| Crystal | Space group | Functional | Remark | MgZn$_{3}$O$_{4}$–MgCd$_{3}$O$_{4}$ mixing energy (Amm2 endmembers as reference) [meV/atom] |
|---|---|---|---|---|
| ordered Mg$_{0.25}$Zn$_{0.5}$Cd$_{0.25}$O | No. 6 | TPSS | doubtful: it includes the strain energy of another functional's geometry | 23.85 |